Simulation summary

Crystal  Symmetry  Method  Bulk modulus [GPa]
HgInSbTe  I212121, #24  DFT (r2SCAN)  37
NaCa2PbSe3Br  Pmmm, #47  DFT (r2SCAN)  44
WAs2  C2/m, #12  DFT (r2SCAN)  160
MgNiPd2O6  Cmmm  r²SCAN+U  206
ordered NaIn0.5Al0.5Sn2  P21, #4  DFT (r2SCAN)  39
SiOS  I-43m, #217  DFT (r2SCAN)  12
Sr2LaAlGe2O9  P3m1, #156  DFT (r2SCAN)  197
Zr6TiN6H2  R3m, #160  DFT (r2SCAN)  233